Calculated properties

With DFT (r2SCAN), we obtain for LaCO [C2/m] a mean electronic relative permittivity of 4.338 and a long-wavelength refractive index (mean over directions) of 2.083.
With DFT (r2SCAN), we obtain for ThCs₂I₄Br₂ [C2/m] a mean electronic relative permittivity of 3.264 and a long-wavelength refractive index (mean over directions) of 1.807.
With AK13, we obtain for Al₂InN₃ [P3m1] (biaxial ε∥ = +0.75%, (101̄0) plane) a mean electronic relative permittivity of 4.903 and a long-wavelength refractive index (mean over directions) of 2.214.
With DFT-PBEsol, we obtain for ordered TlHf₀.₅Zr₀.₅S₂Cl [Pm] (remark: doubtful) a mean electronic relative permittivity of 7.378 and a long-wavelength refractive index (mean over directions) of 2.716.
Calculations on KGe2H3O5 [P1] with r2SCAN+D3(BJ) yield a mean electronic relative permittivity of 2.677 and a long-wavelength refractive index (mean over directions) of 1.636.
With DFT (r2SCAN), we obtain for ordered AlP₀.₂As₀.₂Sb₀.₆ [Imm2] (P = 2 GPa) (remark: doubtful) a mean electronic relative permittivity of 9.300 and a long-wavelength refractive index (mean over directions) of 3.050.
Calculations on SrHOCl [P6₃mc] with DFT (LDA) yield a mean electronic relative permittivity of 2.843, a long-wavelength refractive index (mean over directions) of 1.686 and a birefringence (extraordinary less ordinary index) of -0.026.
With DFT (r2SCAN), we obtain for ordered Ba₀.₂₅Sr₀.₂₅Ca₀.₅O [P4/mmm] a mean electronic relative permittivity of 3.651, a long-wavelength refractive index (mean over directions) of 1.911 and a birefringence (extraordinary less ordinary index) of 0.000.